At the RPBE level, the (100) surface of CuAsTe (Pnma) (remark: on (100), next to Cu and Te, at a higher saddle than the lowest, with the bond at 1.43 Å) shows a transition-state energy ETS for dissociative adsorption of O₂ with the RPBE functional of 1.05 eV.